How well do first-principles methods describe PrCr4Al8 (I4/mmm)?

Lattice constant a. Calculations give 9.033 Å with PBE. In the lab it is 9.033 Å (CeMn4Al8 type).

Lattice constant c. Calculations give 5.065 Å with PBE. Experiment gives 5.128 Å (CeMn4Al8 type).